1. SnO2 (P42/mnm) heavily doped with P to 1.1×10²¹ cm⁻³ (4.17% substitution of Sn), periodically repeated neutral dopants, lattice constants fixed at the undoped r2SCAN values, no SOC: HSE06 on r²SCAN geometries (remark: not checked against measurements) shift caused by doping in the lowest of the levels split from the top of the valence band -0.314 eV, Bloch spectral weight of the lowest level of the split VBM 9 %, shift caused by doping in the second lowest of the levels split from the top of the valence band 0.108 eV, spectral weight of the second-lowest VBM-derived level 86 %
2. 3C-SiC (F-43m) with Al on 1.56% of the Si sites (7.6×10²⁰ cm⁻³), periodic array of neutral dopants, at the undoped r2SCAN lattice, no spin-orbit coupling: TASK on r²SCAN geometries (remark: not checked against measurements) shift caused by doping in the lowest of the levels split from the top of the valence band -0.371 eV, Bloch spectral weight of the lowest level of the split VBM 9 %, shift caused by doping in the second lowest of the levels split from the top of the valence band 0.069 eV, spectral weight of the second-lowest VBM-derived level 91 %
3. InP (F-43m) with Ge on 6.25% of the P sites (1.2×10²¹ cm⁻³), periodic array of neutral dopants, at the undoped r2SCAN+rVV10 lattice, no spin-orbit coupling: TASK on r²SCAN geometries (remark: not checked against measurements) shift caused by doping in the lowest of the levels split from the top of the valence band -0.610 eV, Bloch spectral weight of the lowest level of the split VBM 15 %, shift caused by doping in the second lowest of the levels split from the top of the valence band 0.301 eV, spectral weight of the second-lowest VBM-derived level 84 %
4. N-substituted 2H-WS2 (P63/mmc, 6.25% of the S sublattice, 2.3×10²¹ dopants/cm³), bulk layered structure, periodically repeated neutral impurities, r2SCAN+rVV10 lattice of the pure host, spin-orbit coupling not included: LAK on r²SCAN+rVV10 geometries (remark: not checked against measurements; its carriers are neither clearly free nor bound; the valence band edge is ill-defined) shift caused by doping in the lowest of the levels split from the top of the valence band -0.554 eV, Bloch spectral weight of the lowest level of the split VBM 39 %, shift caused by doping in the second lowest of the levels split from the top of the valence band 0.792 eV, spectral weight of the second-lowest VBM-derived level 53 %
5. InP (F-43m) with Si on 3.7% of the P sites (7.3×10²⁰ cm⁻³), periodic array of neutral dopants, at the undoped r2SCAN+rVV10 lattice, no spin-orbit coupling: TASK on r²SCAN geometries (remark: not checked against measurements) shift caused by doping in the lowest of the levels split from the top of the valence band -0.403 eV, Bloch spectral weight of the lowest level of the split VBM 18 %, shift caused by doping in the second lowest of the levels split from the top of the valence band 0.213 eV, spectral weight of the second-lowest VBM-derived level 80 %
6. heavily B-doped 4H-SiC (P6_3mc) with 2.78% substitution on the C sublattice (1.3×10²¹ cm⁻³), ordered neutral k-site dopants, 4 Si neighbors, undoped-host lattice (r2SCAN), site sym. 3m, w/o SOC: HSE06 on r²SCAN geometries (remark: not checked against measurements; another form is close in energy, and other methods may prefer it; its carriers are neither clearly free nor bound; the valence band edge is ill-defined) doping-induced valence-band-edge shift ΔE_v for the lowest split component (minority spin) -0.205 eV, spectral weight of the lowest minority-spin level formed by the splitting of the top of the valence band 55 %, energy shift on doping of the second-lowest component of the split valence band maximum in the minority-spin channel 0.736 eV, VBM spectral weight in the second lowest of its split levels (minority spin) 43 %
7. heavily Sb-doped 4H-SiC (P6_3mc) with 2.08% substitution on the C sublattice (1.0×10²¹ cm⁻³), ordered array of neutral impurities on hexagonal (h) sites, 4 nearest-neighbor Si, pure host's r2SCAN lattice, local symmetry 3m, spin-orbit coupling neglected: r2SCAN (remark: not checked against measurements; another form is close in energy, and other methods may prefer it) shift caused by doping in the lowest of the levels split from the top of the valence band -0.354 eV, Bloch spectral weight of the lowest level of the split VBM 32 %, shift caused by doping in the second lowest of the levels split from the top of the valence band 0.249 eV, spectral weight of the second-lowest VBM-derived level 62 %
8. Ta-substituted 2H-MoS2 (P63/mmc, 12.5% of the Mo sublattice, 2.3×10²¹ dopants/cm³), bulk layered structure, periodically repeated neutral impurities, r2SCAN+rVV10 lattice of the pure host, spin-orbit coupling not included: LAK on r²SCAN+rVV10 geometries (remark: not checked against measurements) shift caused by doping in the lowest of the levels split from the top of the valence band -0.823 eV, Bloch spectral weight of the lowest level of the split VBM 8 %, shift caused by doping in the second lowest of the levels split from the top of the valence band 0.244 eV, spectral weight of the second-lowest VBM-derived level 90 %
9. P6₃mc phase of GaN with 1.39% of its gallium atoms replaced by zinc (6.1×10²⁰ cm⁻³), periodically repeated neutral dopants, lattice constants fixed at the undoped r2SCAN values, no SOC: TASK on r²SCAN geometries (remark: not checked against measurements) shift caused by doping in the lowest of the levels split from the top of the valence band -0.178 eV, Bloch spectral weight of the lowest level of the split VBM 18 %, shift caused by doping in the second lowest of the levels split from the top of the valence band 0.105 eV, spectral weight of the second-lowest VBM-derived level 79 %
10. β-Ga2O3 (C2/m) with S on 5.56% of the O sites (3.2×10²¹ cm⁻³), periodic array of neutral dopants, site beside 3 Ga (1 of them tetrahedral), at the undoped r2SCAN lattice, no spin-orbit coupling: LAK on r²SCAN geometries (remark: not checked against measurements; the valence band edge is ill-defined) shift caused by doping in the lowest of the levels split from the top of the valence band -0.261 eV, Bloch spectral weight of the lowest level of the split VBM 37 %, shift caused by doping in the second lowest of the levels split from the top of the valence band -0.196 eV, spectral weight of the second-lowest VBM-derived level 11 %, shift on doping of the third-lowest level into which the valence band edge splits 0.607 eV, spectral weight of the third-lowest level into which the valence band edge splits 38 %
11. heavily Ga-doped 4H-SiC (P6_3mc) with 6.25% substitution on the Si sublattice (3.0×10²¹ cm⁻³), ordered array of neutral impurities on hexagonal (h) sites, 4 nearest-neighbor C, pure host's r2SCAN lattice, local symmetry 3m, spin-orbit coupling neglected: r2SCAN (remark: not checked against measurements; another form is close in energy, and other methods may prefer it; its carriers are neither clearly free nor bound; the valence band edge is ill-defined) shift caused by doping in the lowest of the levels split from the top of the valence band -0.337 eV, Bloch spectral weight of the lowest level of the split VBM 32 %, shift caused by doping in the second lowest of the levels split from the top of the valence band 0.335 eV, spectral weight of the second-lowest VBM-derived level 64 %
12. crystalline germanium (Fd-3m) doped to 1.4×10²¹ cm⁻³ with substitutional thallium (3.12 atomic percent), periodic neutral impurities, r2SCAN lattice of the undoped host, spin-orbit coupling neglected, conduction band minimum taken at the L point: TASK on r²SCAN geometries (remark: not checked against measurements) shift caused by doping in the lowest of the levels split from the top of the valence band -1.110 eV, Bloch spectral weight of the lowest level of the split VBM 9 %, shift caused by doping in the second lowest of the levels split from the top of the valence band 0.295 eV, spectral weight of the second-lowest VBM-derived level 88 %
13. bulk InP (F-43m) in which Si substitutes for 6.25% of the P (N_Si = 1.2×10²¹ cm⁻³), periodic doping, neutral charge state, lattice vectors held at pristine r2SCAN+rVV10 values, SOC off: r2SCAN (remark: not checked against measurements) shift caused by doping in the lowest of the levels split from the top of the valence band -0.625 eV, Bloch spectral weight of the lowest level of the split VBM 11 %, shift caused by doping in the second lowest of the levels split from the top of the valence band 0.232 eV, spectral weight of the second-lowest VBM-derived level 88 %
14. In2O3 (Ia-3) at a substitutional W doping level of 1.9×10²¹/cm³ (6.25% of In positions), ordered neutral dopants, site CN = 6 (O neighbors), undoped-host lattice (r2SCAN), site sym. 2, w/o SOC: TASK on r²SCAN geometries (remark: not checked against measurements; another form is close in energy, and other methods may prefer it) doping-induced valence-band-edge shift ΔE_v for the lowest split component (majority spin) -0.177 eV, spectral wt. (lowest VB-edge sublevel, maj. spin) 38 %, shift of the second-lowest majority-spin VBM-derived level upon doping -0.090 eV, share of the valence-band-edge spectral weight in its second-lowest split component (majority spin) 47 %
15. B-substituted 4H-SiC (P63mc, dopant concentration 3.8×10²⁰ cm⁻³, 0.781% of C positions), ordered neutral k-site dopants, 4 Si neighbors, undoped-host lattice (r2SCAN), site sym. 3m, w/o SOC: r2SCAN (remark: not checked against measurements; another form is close in energy, and other methods may prefer it; its carriers are neither clearly free nor bound; the valence band edge is ill-defined) doping-induced valence-band-edge shift ΔE_v for the lowest split component (majority spin) -0.090 eV, spectral wt. (lowest VB-edge sublevel, maj. spin) 44 %, shift of the second-lowest majority-spin VBM-derived level upon doping 0.160 eV, share of the valence-band-edge spectral weight in its second-lowest split component (majority spin) 51 %
16. bulk SiGe (F-43m) in which In substitutes for 6.25% of the Ge (N_In = 1.5×10²¹ cm⁻³), ordered alloy, periodically repeated neutral dopants, lattice constants fixed at the undoped r2SCAN values, no SOC: LAK on r²SCAN geometries (remark: not checked against measurements) shift caused by doping in the lowest of the levels split from the top of the valence band -0.944 eV, Bloch spectral weight of the lowest level of the split VBM 11 %, shift caused by doping in the second lowest of the levels split from the top of the valence band 0.274 eV, spectral weight of the second-lowest VBM-derived level 87 %
17. rhombohedral InGaZnO4 (R3m) with Ta substituting for 25% of the Zn (3.1×10²¹ dopants per cm³), Ga and Zn on separate crystal planes, periodically arranged neutral dopants, cell fixed to the undoped r2SCAN one, site point group m, spin-orbit interaction omitted: LAK on r²SCAN geometries (remark: not checked against measurements; another form is close in energy, and other methods may prefer it; the valence band edge is ill-defined) doping-induced valence-band-edge shift ΔE_v for the lowest split component (majority spin) -1.217 eV, spectral wt. (lowest VB-edge sublevel, maj. spin) 10 %, shift of the second-lowest majority-spin VBM-derived level upon doping -1.030 eV, share of the valence-band-edge spectral weight in its second-lowest split component (majority spin) 7 %, shift on doping of the third-lowest level into which the valence band edge splits (majority spin) -0.521 eV, spectral weight of the third-lowest level into which the valence band edge splits (majority spin) 29 %
18. Ge:In (Fd-3m, [In] = 8.1×10²⁰ cm⁻³, 1.85% of Ge sites), periodic neutral impurities, r2SCAN lattice of the undoped host, spin-orbit coupling neglected, conduction band minimum taken at the L point: TASK on r²SCAN geometries (remark: not checked against measurements) shift caused by doping in the lowest of the levels split from the top of the valence band -0.786 eV, Bloch spectral weight of the lowest level of the split VBM 9 %, shift caused by doping in the second lowest of the levels split from the top of the valence band 0.190 eV, spectral weight of the second-lowest VBM-derived level 90 %
19. C2/m β-Ga2O3 with 2.78% S-for-O substitution (1.6×10²¹ dopants per cm³), periodic array of neutral dopants, site beside 3 Ga (1 of them tetrahedral), at the undoped r2SCAN lattice, no spin-orbit coupling: LAK on r²SCAN geometries (remark: not checked against measurements; the valence band edge is ill-defined) shift caused by doping in the lowest of the levels split from the top of the valence band -0.160 eV, Bloch spectral weight of the lowest level of the split VBM 52 %, shift caused by doping in the second lowest of the levels split from the top of the valence band 0.122 eV, spectral weight of the second-lowest VBM-derived level 9 %, shift on doping of the third-lowest level into which the valence band edge splits 0.427 eV, spectral weight of the third-lowest level into which the valence band edge splits 29 %
20. heavily Ge-doped 4H-SiC (P6_3mc) with 2.78% substitution on the C sublattice (1.3×10²¹ cm⁻³), ordered neutral k-site dopants, 4 Si neighbors, undoped-host lattice (r2SCAN), site sym. 3m, w/o SOC: HSE06 on r²SCAN geometries (remark: not checked against measurements; another form is close in energy, and other methods may prefer it; the valence band edge is ill-defined) shift caused by doping in the lowest of the levels split from the top of the valence band -0.245 eV, Bloch spectral weight of the lowest level of the split VBM 64 %, shift caused by doping in the second lowest of the levels split from the top of the valence band 0.716 eV, spectral weight of the second-lowest VBM-derived level 32 %
21. bulk InP (F-43m) in which Bi substitutes for 6.25% of the P (N_Bi = 1.2×10²¹ cm⁻³), periodic doping, neutral charge state, lattice vectors held at pristine r2SCAN+rVV10 values, SOC off: LAK on r²SCAN geometries (remark: not checked against measurements) shift caused by doping in the lowest of the levels split from the top of the valence band -0.597 eV, Bloch spectral weight of the lowest level of the split VBM 17 %, shift caused by doping in the second lowest of the levels split from the top of the valence band 0.237 eV, spectral weight of the second-lowest VBM-derived level 81 %
22. Si3Ge (P-4m2) containing 1.5×10²¹ In atoms/cm³ in place of 4.17% of the Si atoms, ordered alloy, periodic array of neutral dopants, site beside 2 Si and 2 Ge, at the undoped r2SCAN lattice, site symmetry mm2, no spin-orbit coupling: TASK on r²SCAN geometries (remark: not checked against measurements; another form is close in energy, and other methods may prefer it) shift caused by doping in the lowest of the levels split from the top of the valence band 0.275 eV, Bloch spectral weight of the lowest level of the split VBM 43 %, shift caused by doping in the second lowest of the levels split from the top of the valence band 0.333 eV, spectral weight of the second-lowest VBM-derived level 42 %
23. Sb-doped 3C-SiC (F-43m) with 3.7% of the C sites substituted (1.8×10²¹ cm⁻³), periodically repeated neutral dopants, lattice constants fixed at the undoped r2SCAN values, no SOC: r2SCAN (remark: not checked against measurements; the valence band edge is ill-defined) shift caused by doping in the lowest of the levels split from the top of the valence band -0.335 eV, Bloch spectral weight of the lowest level of the split VBM 59 %, shift caused by doping in the second lowest of the levels split from the top of the valence band 0.724 eV, spectral weight of the second-lowest VBM-derived level 36 %
24. heavily In-doped 4H-SiC (P6_3mc) with 6.25% substitution on the C sublattice (3.0×10²¹ cm⁻³), ordered array of neutral impurities on hexagonal (h) sites, 4 nearest-neighbor Si, pure host's r2SCAN lattice, local symmetry 3m, spin-orbit coupling neglected: HSE06 on r²SCAN geometries (remark: not checked against measurements; another form is close in energy, and other methods may prefer it) doping-induced valence-band-edge shift ΔE_v for the lowest split component (majority spin) -0.321 eV, spectral wt. (lowest VB-edge sublevel, maj. spin) 71 %, shift of the second-lowest majority-spin VBM-derived level upon doping 4.180 eV, share of the valence-band-edge spectral weight in its second-lowest split component (majority spin) 10 %